Calculated properties

At the HSE06 hybrid DFT level, orthorhombic HNaS [Pmc21] (remark: doubtful) shows a directionally averaged hole effective mass (harmonic mean) of 1.627 m0.

According to DFT-LDA, orthorhombic CO2 [Pnma] has a directionally averaged hole effective mass (harmonic mean) of 3.622 m0.

At the HLE17 level, orthorhombic CdS2Se2Zn3 [Pmm2] shows a directionally averaged hole effective mass (harmonic mean) of 0.509 m0.

At the mBJ level, orthorhombic HfO6Si2 [C222] (remark: doubtful) shows a directionally averaged hole effective mass (harmonic mean) of 3.247 m0.

At the LAK level, trigonal Ge2PbS3 [P-3m1] shows a directionally averaged hole effective mass (harmonic mean) of 0.113 m0.

According to LMBJ, RbLaSe2 [R-3m] (on the lattice of RbLaS2) has a directionally averaged hole effective mass (harmonic mean) of 0.816 m0.

According to r2SCAN meta-GGA, triclinic Au3Cu3P2S8 [P1] (remark: doubtful) has a directionally averaged hole effective mass (harmonic mean) of 1.202 m0.

According to DFT (PBEsol), Lu3O4Br [P4/mmm] (remark: doubtful) has a directionally averaged hole effective mass (harmonic mean) of 1.159 m0.